DFT results

LaYSc2Cu4O8 in #12 was studied in DFT (PBEsol) (remark: doubtful: it relaxed to a cell whose proportions differ from the given one's by over 8%), where its me* equals 0.93 m_e.
Within HSE06 hybrid DFT, a neutral vacancy on the gallium sublattice (V_Ga) (site 3 of 4) in Ga4Al4P7As in #1 (32 atoms/cell) is found to have a calculated widest band gap in the vicinity of the Fermi level of 1.637 eV and a calculated electronic gap between occupied and empty levels of 0.000 eV.
Within r2SCAN meta-GGA, a copper atom occupying a tin lattice site (Cu_Sn) in SnSe (stannous selenide) in #87 (1 in every 12 substituted) is found to have a unit-cell edge length c of 3.948 Å, an average distance from the dopant site to its 4 nearest neighbors of 2.464 Å and a relative change in volume per atom of -2.459 %.
Within PET-OMat-S (machine-learned potential), SrCu2SiS4 in I-42m is found to have a compression modulus of 57 GPa.
BaIn6AlGa in #99 was studied in DFT (PBEsol) (remark: doubtful: the cell and its end members may not have kept one structure), where its mixing enthalpy with respect to P4/mmm BaIn6Ga2 and P4/mmm BaIn6Al2 equals -0.019 meV/atom.
Zn substituting for Cu (site 1 of 3) in Cu5In in Cmmm (1 in 30) was studied in DFT (PBEsol), where its substitution energy E_sub equals 0.02 eV.
Within r2SCAN meta-GGA, a (100)-oriented Mn2CoAl2B2 surface in #65 (5.7 Å slab) is found to have a surface formation energy of 2.64 J m⁻².
A copper atom occupying a hafnium lattice site (Cu_Hf) in OII-hafnium(IV) oxide (x_Cu = 12.5%) was studied in TASK, where its calculated widest band gap in the vicinity of the Fermi level equals 4.065 eV and its calculated electronic gap between occupied and empty levels equals 0.422 eV. Experiment gives undoped HfO2 (monoclinic, P21/c) a band gap of 5.7 eV.
Zr3C2O in #12 was studied in r2SCAN meta-GGA, where its lattice constant a equals 5.723 Å, its b equals 9.910 Å and its unit-cell edge length c equals 5.738 Å.
HfTa2TiO8 in #8 was studied in SG4, where its near-Fermi-level density of states (DOS, window half-width ≈ 0.4 eV) equals 0.276 states/eV per atom.
a (111)-oriented Zr2Ir6B surface in #225 (9.3 Å slab) was studied in HSEsol, where its near-Fermi-level density of states (DOS, window half-width ≈ 0.2 eV) equals 0.253 states/eV per atom.
Within DFT-LDA, a free-standing 2D crystal of ZrReS4 in #12 (1L) is found to have a workfunction of 5.78 eV.
The (100) surface of CaPtZnAl2 in I4mm (10.3 Å film) was studied in HSE06 hybrid DFT (remark: doubtful: it includes the strain energy of another functional's geometry), where its surface formation energy equals 1.18 J m⁻².
Ti5Al3 in #69 was studied in MACE-MPA-0 (machine-learned potential), where its average volume per atom equals 16.6 Å³/atom.
Within DFT (PBEsol), the (10-10) surface plane of Cs2SnCl6 (cesium chlorostannate) in #164 (6.2 Å slab) is found to have an E_vac − E_VBM of 6.25 eV.
Within rVV10, a slab model of the (100) surface of SrRhZn (~9 Å thick, indexed on the ordered crystal's axes, outermost Rh replaced by Ru) is found to have a net magnetization of 0.13 μB per atom.